Q: What does dielectric-dependent range-separated hybrid r2SCAN give for Se on S's site in free-standing monolayer 2H-WS2?
A: The most stable charge with Fermi level in mid gap is 0.00 e and the only stable charge is 0.00 e.

Task: estimate the dielectric-dependent range-separated hybrid r2SCAN result for adsorbed Hf atom (Hf_ad) on free-standing monolayer 1T-SnS2.
Answer: most stable charge with Fermi level in mid gap 2 e, highest stable charge 2 e and lowest stable charge -2 e

Q: What does dielectric-dependent range-separated hybrid r2SCAN give for carbon-doped phosphorene, carbon on the phosphorus site, free-standing monolayer?
A: The most stable charge with Fermi level in mid gap is 0.00 e, the highest stable charge is 1 e and the lowest stable charge is -1 e.

Q: What does r2SCAN+rVV10 give for a same-plane pair of adjacent selenium vacancies in an isolated GaSe monolayer?
A: The most stable charge with Fermi level in mid gap is 0.00 e.

Q: What does dielectric-dependent range-separated hybrid r2SCAN give for O_Te in free-standing monolayer 2H-MoTe2?
A: The most stable charge with Fermi level in mid gap is 0.00 e, the highest stable charge is 0.00 e and the lowest stable charge is -1 e.

Task: estimate the r2SCAN+rVV10 result for the C_S substitution with a neighbouring V_S on the far side of free-standing 1L 2H-MoS2.
Answer: most stable charge with Fermi level in mid gap 0.00 e

Task: estimate the dielectric-dependent range-separated hybrid r2SCAN result for the Cl_Se substitution with a neighbouring V_Se on the far side of free-standing 1L 2H-WSe2.
Answer: most stable charge with Fermi level in mid gap 0.00 e, highest stable charge 1 e and lowest stable charge -1 e

Q: What does HSE06 hybrid DFT give for adsorbed S atom (S_ad) on free-standing monolayer 1T-PtS2?
A: The most stable charge with Fermi level in mid gap is 0.00 e and the only stable charge is 0.00 e.

Q: What does r2SCAN+rVV10 give for a vacancy of S beside a vacancy of S in the same plane in free-standing monolayer 1T-ZrS2 (remark: a further charge may be stable)?
A: The most stable charge with Fermi level in mid gap is 2 e.

Task: estimate the HSE06 hybrid DFT result for free-standing single layer of 1T-HfSe2 with one Hf atom missing.
Answer: most stable charge with Fermi level in mid gap 0.00 e, highest stable charge 0.00 e and lowest stable charge -2 e

Q: What does dielectric-dependent range-separated hybrid r2SCAN give for Cd on Sn's site in free-standing monolayer 1T-SnSe2 (remark: a charge is only barely stable)?
A: The most stable charge with Fermi level in mid gap is 0.00 e, the highest stable charge is 2 e and the lowest stable charge is -2 e.

Task: estimate the HSE06 hybrid DFT result for N-site P substitutional in a freestanding hexagonal BN sheet.
Answer: most stable charge with Fermi level in mid gap 0.00 e and only stable charge 0.00 e